At the r2SCAN+rVV10 level, monoclinic CaLu$_{2}$ZrTe$_{6}$ (calcium lutetium zirconium telluride) (C2/m) shows a density of 6.38 g/cm³, an energy above competing phases of 35 meV/atom and a cohesive energy of 4.68 eV/atom.
According to r2SCAN, RhPt5Ge2 (P21/m) has a density of 16.84 g/cm³, an energy above competing phases of 24 meV/atom, a cohesive energy of 5.53 eV/atom and a states at Fermi level of 0.70 per eV per atom.
At the r2SCAN level, orthorhombic MnGe$_{2}$O$_{6}$ (Pbcn) shows a density of 5.99 g/cm³, an energy above competing phases of 37 meV/atom and a cohesive energy of 4.96 eV/atom.
At the r2SCAN+rVV10 level, double perovskite Cs2TlAgCl6 shows a density of 4.52 g/cm³, an energy above competing phases of -29 meV/atom and a cohesive energy of 3.05 eV/atom.
At the r2SCAN+rVV10 level, SrCu2TiS4 (P2221) shows a density of 3.67 g/cm³, an energy above competing phases of 27 meV/atom and a cohesive energy of 4.72 eV/atom.
According to r2SCAN, monoclinic KCuHfS$_{3}$ (potassium copper hafnium sulfide) (P2$_{1}$/m) has a density of 4.70 g/cm³, an energy above competing phases of -69 meV/atom and a cohesive energy of 4.80 eV/atom.
According to r2SCAN, trigonal Tl$_{2}$Hf$_{7}$N$_{6}$ (thallium hafnium nitride) (P$\bar{3}$m1) has a density of 13.66 g/cm³, a cohesive energy of 6.64 eV/atom and a states at Fermi level of 0.19 per eV per atom.
According to r2SCAN, AuMn2Te6 (Pnnm, #58) has a density of 6.82 g/cm³, an energy above competing phases of 12 meV/atom, a cohesive energy of 2.90 eV/atom and a states at Fermi level of 0.22 per eV per atom.